Calculated properties

With vdW-DF-C09, we obtain for ordered GaTe₀.₂₅Se₀.₇₅ (Cm) (uniaxial strain ε = +0.8% along [010]) (remark: doubtful: the differences between the cells may be largely numerical noise or rounding) a hole mass (harmonic mean over directions) of 0.244 m_e. Calculations on Rb2CuAuCl2Br4 (I4/mmm) (at 1 GPa) with DFT (PBEsol) yield a volume of 27.7 Å³ per atom. Calculations on InGa₂ (I4/mmm) (uniaxially strained by +3% along [100], zero transverse strain) with HSEsol (remark: doubtful: differences from other cells or methods may come from unequal k-meshes, smearings or other settings) yield an energy relative to the unstrained cell of 3.378 meV/atom and a uniaxial stress, positive in tension of 1.045 GPa. Calculations on RhAl2Cu2 (P4/m) with DFT (PBEsol) yield a density of states within about 0.2 eV of the Fermi level of 0.401 states/eV per atom. Calculations on RbCuInF₆ (P3̄1m) with DFT (PBEsol) yield a net moment of 0.13 μB per atom. Calculations on AuRh₇ (Fm3̄m) (uniaxially strained by +2.4% along [110], zero transverse strain) with r²SCAN+rVV10 yield a density of states within about 0.2 eV of the Fermi level of 1.627 states/eV per atom, an energy relative to the unstrained cell of 10.64 meV/atom and a uniaxial stress, positive in tension of 9.731 GPa. With DFT (r2SCAN), we obtain for IrCo₅Ni (Cmmm) a net moment of 1.52 μB per atom. Calculations on ordered Cd₀.₂Mg₀.₈S₀.₆Te₀.₄ (Imm2) with DFT (PBEsol) yield a volume of 26.7 Å³ per atom. Calculations on ordered W₀.₇₅Mo₀.₂₅Se₁.₅Te₀.₅ (Pmm2) (strained +2.25% in shear between [010] and [001]) with HSE06@PBE yield a calculated band gap of 1.28 eV. Calculations on Al₂Cu₃ (R3̄m) with DFT (r2SCAN) yield a density of 6.202 g/cm³, a mean distance to the nearest neighbour of 2.528 Å, a lattice constant a of 2.710 Å, a lattice constant c of 30.90 Å and a mean distance from the Al site to its 12 nearest neighbours of 2.695 Å. As measured, Al2Cu3 (δ) has a density of 6.25 g/cm³. Calculations on TaNbNi (P4/nmm) with DFT (PBEsol) yield a lowest optical phonon at the zone centre (negative if imaginary) of 73.18 cm⁻¹, a reflectance at 589 nm of 62.32 %, a refractive index at 589 nm of 3.599, an extinction coefficient at 589 nm of 4.130, a refractive index at 193 nm of 1.123 and an extinction coefficient at 193 nm of 2.910. Calculations on BaGa₄O₇ (Pmn2₁) (under biaxial strain of +0.5% in the (001) plane) with DFT (r2SCAN) yield a volume of 14.4 Å³ per atom. Calculations on Ni7Zn (Fm-3m) with TM yield a volume of 10.6 Å³ per atom. Calculations on MgHf₂Ni₉ (P4/mmm) (under biaxial strain of +1.6% in the (001) plane) with PET-OMat-S (machine-learned potential) yield an energy relative to the unstrained cell of 4.014 meV/atom and a mean in-plane stress, positive in tension of 3.112 GPa. With DFT (PBEsol), we obtain for PdRuSi₂ (P4mm) (constrained to the NiPdSi₂ lattice) a density of states within about 0.2 eV of the Fermi level of 0.596 states/eV per atom and a mean Fermi velocity of 2.603 10⁵ m/s. Calculations on GdO2 (C2/m) with DFT (PBEsol) yield a shortest distance from Gd to another atom of 2.264 Å. Calculations on MgAuP (P63/mmc) (at 12 GPa) with hybrid DFT (HSE06) yield a calculated band gap of 0.00 eV. With DFT (r2SCAN), we obtain for BaLa5Se8 (I-4) (on the lattice of BaLa5S8) an elastic constant C33 of 188.1 GPa, an elastic constant C44 of 40.98 GPa, a Poisson's ratio (Hill average) of 0.300, a longitudinal speed of sound in a polycrystal of 4.832 km/s, a transverse speed of sound in a polycrystal of 2.582 km/s and an elastic Debye temperature of 294.4 K. With hybrid DFT (HSE06), we obtain for Fe4IrPdGe2 (P-4m2) (remark: doubtful: it relaxed to a cell whose proportions differ from the given one's by over 8%) a density of states within about 0.2 eV of the Fermi level of 0.313 states/eV per atom, a spin polarisation near the Fermi level of -7.86 % and a largest spin moment on one atom of 3.246 μB. Calculations on Hf₃Ta₂NbN₆ (P3m1) with hybrid DFT (HSE06) (remark: doubtful: it includes the strain energy of another functional's geometry) yield an energy of formation of -1.53 eV per atom. Calculations on TaCoIr (P6₃/mmc) with hybrid DFT (HSE06) yield an energy of formation of -0.35 eV per atom. With hybrid DFT (HSE06), we obtain for WAs₄ (C2/c) a density of states within about 0.2 eV of the Fermi level of 0.104 states/eV per atom. With TASK, we obtain for KTP-type RbTiPO₅ (under an applied pressure of 2.5 GPa) (remark: doubtful) a mean electron mass of 2.29 electron masses. With MGGAC, we obtain for ErIrSi₃ (I4mm) (uniaxial strain ε = +0.8% along [001]) a density of states within about 0.2 eV of the Fermi level of 1.089 states/eV per atom, a spin polarisation near the Fermi level of -79.87 % and a largest spin moment on one atom of 2.628 μB. With DFT (r2SCAN), we obtain for La₂Ir₃CuAl₄ (P4̄m2) a density of states within about 0.2 eV of the Fermi level of 0.688 states/eV per atom. Calculations on ZrPd₅Zn (P4/mmm) with DFT (r2SCAN) yield an elastic constant C44 of 73.56 GPa, a Poisson's ratio (Hill average) of 0.329, a longitudinal speed of sound in a polycrystal of 4.802 km/s, a transverse speed of sound in a polycrystal of 2.425 km/s and an elastic Debye temperature of 320.2 K. With DFT (PBEsol), we obtain for Cr2Co3 (I4/mmm) a density of states within about 0.2 eV of the Fermi level of 1.198 states/eV per atom and a spin polarisation near the Fermi level of -18.28 %. With DFT-LDA, we obtain for Cd4ZnSe5 (R-3m) (remark: doubtful: it includes the strain energy of another functional's geometry) an energy of formation of -0.47 eV per atom. With PBEsol+DMFT, we obtain for Rh₃PtCu₄ (P2/m) a largest lasting moment of a d shell in the paramagnet of 0.204 μB, a largest instantaneous moment of a d shell of 1.269 μB and a mass enhancement of the quasiparticles of 1.169. With hybrid DFT (HSE06), we obtain for Pd4PtSe (C2/m) a density of states within about 0.2 eV of the Fermi level of 0.527 states/eV per atom. Calculations on SrZrO₃ (R3c) (constrained to the SrTiO₃ lattice) with HSE06+BSE yield a refractive index at 589 nm with excitons of 2.109. Calculations on RuCo₂Ni₂ (C2/m) with DFT-LDA yield a density of states within about 0.2 eV of the Fermi level of 1.527 states/eV per atom, a spin polarisation near the Fermi level of -17.33 % and a largest spin moment on one atom of 1.473 μB.